Calculated properties

* La2Cu4Ga3Sn (No. 115), neutral Sn_Ga defect (4-fold site), periodic cell with 30 atoms: r2SCAN meta-GGA average outward relaxation of the first-neighbor shell around the defect 0.096 Å, largest displacement magnitude among host-lattice atoms 0.102 Å